Calculated properties

At the LDA level, stannite Cu$_2$ZnSiTe$_4$ shows a min. optical phonon freq. at Γ (imag. as negative) of 49.20 cm⁻¹.
At the r²SCAN level, CaMg6In2 (P4/mmm) shows a formation energy of -0.2 eV atom⁻¹.
According to r²SCAN, CuAuMg6Zn4 (Imm2) has a mass density of 5.427 g/cm³, a mean NN distance of 2.723 Å, an a of 8.590 Å, a cell parameter along the b axis of 9.132 Å, a unit-cell parameter c of 5.210 Å and a mean interatomic distance between gold and its 12 nearest neighbouring atoms of 2.875 Å.
At the SevenNet-0 (machine-learned potential) level, SrPbCl$_4$ (P4/mmm) shows a min. optical phonon freq. at Γ (imag. as negative) of 27.00 cm⁻¹.